Computed values

the gas-phase dissociative electron attachment e⁻ + Ge(NMe2)2 → Ge(NMe2)⁻ + NMe2 was studied in PBE0-D3(BJ)//ωB97X-D3(BJ) (remark: not checked against measurements; a ground state's spin is unsure), where its thermochemical onset at 0 K equals 2.38 eV.

Within ωB97M-V//ωB97X-D3(BJ), the gas-phase dissociative electron attachment e⁻ + LaMe2(OH) → LaMe(OH)⁻ + CH3 (remark: not checked against measurements) is found to have a thermochemical onset at 0 K of 2.03 eV.

Within CCSD(T)//ωB97X-D3(BJ), the gas-phase electron-impact dissociative ionization PI + e⁻ → P⁺ + I + 2e⁻ (remark: not checked against measurements) is found to have a thermochemical onset at 0 K of 12.50 eV.

Within B2GP-PLYP-D3(BJ)//ωB97X-D3(BJ), the gas-phase dissociative ionization e⁻ + Nb(NtBu)(NEt2)3 → Nb(NtBu)(NEt2)2⁺ (rearranged) + NEt2 + 2 e⁻ (remark: not checked against measurements) is found to have a thermochemical onset at 0 K of 9.02 eV.

Within ωB97M-V//ωB97X-D3(BJ), TiClBr⁺ formation from gas-phase TiClBr<sub>2</sub> (e⁻ + TiClBr<sub>2</sub> → TiClBr⁺ + Br + 2e⁻) (remark: not checked against measurements) is found to have a thermochemical onset at 0 K of 11.71 eV.

Within r2SCAN-D4//ωB97X-D3(BJ), the gas-phase dissociative electron attachment e⁻ + GaCl3(NHMe2) → GaCl2(NHMe2) + Cl⁻ (remark: not checked against measurements) is found to have a thermochemical onset at 0 K of 0.90 eV.

the gas-phase dissociative ionization e⁻ + AlCl2(NMe3) → AlCl2 + NMe3⁺ + 2 e⁻ was studied in B2GP-PLYP-D3(BJ)//ωB97X-D3(BJ) (remark: not checked against measurements), where its thermochemical onset at 0 K equals 9.14 eV.

the gas-phase dissociative ionization e⁻ + i-C3F7OCH3 → i-C3F7 + OCH3⁺ (rearranged) + 2 e⁻ (parent molecule: heptafluoroisopropyl methyl ether) was studied in B2GP-PLYP-D3(BJ)//ωB97X-D3(BJ) (remark: this method's mean absolute error is over its lab check's limit), where its thermochemical onset at 0 K equals 11.02 eV.

Within ωB97M-V//ωB97X-D3(BJ), the gas-phase dissociative electron attachment e⁻ + PH2Me → PH2⁻ + CH3 (remark: not checked against measurements) is found to have a thermochemical onset at 0 K of 1.83 eV.

the gas-phase dissociative ionization e⁻ + SiH2(OSiMe3) → SiH(OSiMe3)⁺ + H + 2 e⁻ was studied in ωB97M-V//ωB97X-D3(BJ) (remark: not checked against measurements), where its thermochemical onset at 0 K equals 10.25 eV.

the gas-phase dissociative ionization e⁻ + BBr3(thf) → BBr3 + THF⁺ + 2 e⁻ (thf: tetrahydrofuran) was studied in ωB97M-V//ωB97X-D3(BJ) (remark: not checked against measurements), where its thermochemical onset at 0 K equals 10.10 eV.

the gas-phase DEA pathway of SnH(OH)₃ with SnH(OH)₂⁻ as the ionic fragment and OH as the neutral fragment was studied in PBE0-D3(BJ)//ωB97X-D3(BJ) (remark: not checked against measurements), where its thermochemical onset at 0 K equals 1.47 eV.